Calculated properties

| Formula | Functional | Result |
|---|---|---|
| gamma-indium monoselenide | PET-OMat (a learned potential that was trained on PBE), at its own relaxed structure and not DFT's | cell volume per atom 33.0 A^3/atom |
| copper aluminate spinel | vdW-DF3-opt2 | computed energy band gap 0.00 eV |